DFT results

At the r2SCAN+rVV10 level, rhombohedral Al4Ni3Pt [R3] (uniaxial strain ε = +1% along [0001]) shows a near-Fermi-level density of states (DOS, window half-width ≈ 0.2 eV) of 0.241 states/eV per atom.

At the PET-OMat-S+D3(BJ) (machine-learned potential) level, In2Ga4AlSb7 [Imm2] shows a Voigt–Reuss–Hill shear modulus of 25.44 GPa, a VRH-averaged elastic modulus E of 64.89 GPa, a VRH Poisson's ratio of 0.275, a Vickers hardness (empirical model) of 3.842 GPa, a vL (polycrystal) of 3.903 km s⁻¹ and a transverse sound velocity vt of the polycrystalline aggregate of 2.173 km s⁻¹.

According to PBE, HfSiC2 [P63mc] (+1% biaxial strain in the (0001) plane) has a perpendicular strain ε⊥ along the (0001) normal of -0.519 %.

According to PBEsol, tetragonal FeLiP [P4/nmm] (uniaxial ε_[110] = +4.5%, ε⊥ = 0) has a near-Fermi-level density of states (DOS, window half-width ≈ 0.2 eV) of 0.506 states/eV per atom, a strain energy per atom of 16.06 meV/atom and a tension-positive uniaxial stress of 8.427 GPa.